Calculated properties

crystal; symmetry; theory; remark; {0001} Wulff area fraction [%]
Ta₃Se₄ (tantalum selenide); P6₃/m, no. 176; DFT-r2SCAN; -; 0.0
Mg₆CdIn intermetallic; P-6m2, no. 187; DFT-r2SCAN; -; 25.7
ordered YSe₀.₂₅S₀.₇₅; P6₃/mmc, no. 194; DFT-r2SCAN; -; 4.9
Na₃Sr₄Al₅ intermetallic; P6₃/mmc, no. 194; r2SCAN+rVV10; with most of the surface rearranged; 47.8
AlB2-type CaGa₂; P6/mmm, no. 191; DFT-r2SCAN; with most of the surface rearranged; 0.9
LiEuAg₂P₂ (lithium europium silver phosphide); P-3m1, no. 164; DFT-r2SCAN; -; 18.6
Hf₃Te₄ (hafnium telluride); P6₃/m, no. 176; r2SCAN+rVV10; -; 0.0
WC-type MoN; P-6m2; DFT-r2SCAN; -; 9.7
PrIr₃B₂ (praseodymium iridium boride); P6/mmm, no. 191; r2SCAN+rVV10; -; 0.1
Mg14AlSn; P-6m2; DFT-r2SCAN; -; 26.9
Sc₄SbS₃; P6₃/mmc, no. 194; DFT-r2SCAN; -; 0.0
RbSc₂Cl₆ (rubidium scandium chloride); C2/m, no. 12; DFT-r2SCAN; -; 5.2
Hf₃Se₄ (hafnium selenide); P6₃/m, no. 176; r2SCAN+rVV10; -; 0.0
LiCaZn2Ge2; P-3m1; DFT-r2SCAN; -; 16.9